Computed values

formula	space group	method	remark	result
IrO₂(110) (P4₂/mnm)/K₂HgO₂(001) (I4/mmm) interface	-	r2SCAN+rVV10	this method failed a lab check: work of separation	ideal work of separation (W_sep) 0.552 J/m2
MoN(11-20) (P6₃mc)/ZrCl₂(0001) (R3m)	-	r2SCAN+rVV10 with HSE06 band edges	this method failed a lab check: a barrier's change between two metals on one substrate	n-type barrier height 0.524 eV; p-type barrier height 0.844 eV
amorphous SiO2/HfO2 with an oxide layer of Sm	-	r²SCAN	a learned potential made the glass	ΔVth -0.612 V; added thickness 2.81 Å; excess energy per cation over the crystalline oxide -0.197 eV
DyCl₃(001) (Cmcm) covered by WSe₂(0001) (P6₃/mmc), fit 3	-	r2SCAN+rVV10 with HSE06 band edges	4f levels left out	valence band lineup (WSe₂ measured from DyCl₃) 3.57 eV; conduction band lineup (WSe₂ measured from DyCl₃) 0.198 eV
bismuth platinate pyrochlore	-	r²SCAN	-	in-plane strain for the best match to a 4H-SiC(0001) substrate without symmetry breaking 16.5 %; strain ε of the best simple, symmetry-retaining epitaxial fit to 4H-SiC(0001) 16.5 %; epitaxial strain on 4H-SiC(0001) at the optimal simple lattice match 16.5 %
interface of In₀.₁₂₅Ga₀.₈₇₅Sb with In₀.₃₁₂₅Al₀.₅₆₂₅Ga₀.₁₂₅Sb grown on GaSb(001)	-	HSE06 + spin-orbit coupling	-	conduction band lineup (In₀.₃₁₂₅Al₀.₅₆₂₅Ga₀.₁₂₅Sb measured from In₀.₁₂₅Ga₀.₈₇₅Sb) 0.528 eV; valence band lineup (In₀.₁₂₅Ga₀.₈₇₅Sb measured from In₀.₃₁₂₅Al₀.₅₆₂₅Ga₀.₁₂₅Sb) 0.176 eV; calculated bandgap of In₀.₁₂₅Ga₀.₈₇₅Sb 0.453 eV; calculated bandgap of In₀.₃₁₂₅Al₀.₅₆₂₅Ga₀.₁₂₅Sb 1.16 eV
PrHg(100) (Pm-3m)/SrZrO₃(100) (Pm-3m)	-	r2SCAN+rVV10 with HSE06 band edges	this method failed a lab check: a barrier's change between two metals on one substrate; 4f levels left out	n-type barrier height 0.618 eV; p-type barrier height 4.23 eV
monoclinic FeCoB₂	P2₁/m	r²SCAN	-	volume 7.8 Å^3/atom